First-principles data

r2SCAN gives Cd2Hg (I4/mmm) (wavelength: 886, thickness: 10) a b* of -4, a chroma in the L*a*b* color space of 5, a solar absorptance αs (flat surface) of 19 %, a visible light transmission (VLT) at 10 nm film thickness of 15 %, a width of the spectral range with hyperbolic behavior of 0.00 eV and a difference in reflectivity between polarization directions at a wavelength of 886 nm of 2 points.
r2SCAN+rVV10 gives Ni2Li2NaN2 (Cmmm) a ρ of 3.46 g cm⁻³, a decomposition energy ΔEd (compound minus competing phases) of 20 meV/atom, an energy of cohesion of 3.70 eV atom⁻¹ and a D(EF) of 0.30 per eV per atom.
r2SCAN+rVV10 predicts that Ba2PbO3 (P321) has an average volume per atom of 20.4 A^3/atom.
HSE06 predicts that InBaRbAs2 (Ima2) has a magnetic moment per atom of 0.00 μ_B/atom.
r2SCAN gives CrAuS2 (R-3m) an effective mass of electrons of 0.65 m_0.
r2SCAN predicts that CdTlLiO3 (C2/m) (remark: without LO-TO splitting) has a highest-frequency Γ mode without LO–TO splitting of 473 cm-1.
phonons alone in PBEsol, at 300 K predicts that AlZnYbH (P4/nmm) has an electronic mean free path ℓ at T = 300 K of 10.5 nm.
r2SCAN predicts that B2 PtTi (Pm-3m) has a width of the spectral range with hyperbolic behavior of 0.00 eV, a chroma in the L*a*b* color space of 12, a CIELAB lightness of 64, an a* value of 12, a b* of 0.00 and a minimum plasma energy over polarizations of 6.28 eV.